Within r2SCAN+rVV10, BaPt (Pm-3m) is found to have a ΔHf of -0.76 eV per atom.
Within r2SCAN+rVV10, BrLaSe(0001) surface (R-3m) is found to have an IP of 6.25 eV.
Within HSE06+D3, Cl2Ti (R-3m) is found to have a largest site-resolved magnetic moment of 1.04 Bohr magnetons and a saturation magnetisation μ_0M_s of 0.00 T.
Within r2SCAN, with faces that PET-OMat relaxed and DFT didn't, F6GeZn (R-3) is found to have an E_f of a 5 nm particle (ML-relaxed slabs, no DFT relaxation) of -2.620 eV per atom.
Within DFT (PBEsol), Ga2In2As3P at +1.9% strain is found to have a ΔEf relative to the binaries of 36.4 meV/atom.
Within DFT (PBE), anti-Th3P4-type Sb3Y4(100) surface is found to have a γ_surf of 0.88 J m-2.
montroydite (HgO) was studied in r2SCAN meta-GGA, where its ΔHf equals -0.40 eV per atom. In experiments on it, the formation enthalpy is -90.83 kJ/mol (yellow, orthorhombic, 298 K).
Within r2SCAN meta-GGA, B2CNdPt2 (I4/mmm) (remark: 4f levels left out) is found to have a theoretical bandgap energy of 0.00 eV.